Simulation summary

[hybrid DFT (HSE06)] 1M-C6CoK3N6: calculated least direct gap = 6.87 eV, calculated band gap with spin-orbit coupling = 6.84 eV
[DFT (r2SCAN)] orthorhombic Au3In2Pd3 [No. 47]: calculated band gap = 0.00 eV
[DFT (r2SCAN)] Gd2TeO6 [P212121]: net magnetic moment = 0.00 μB/atom
[r2SCAN+U] monoclinic FeLi2O8P2V [No. 11]: distance to the next valence band of its spin = 0.03 eV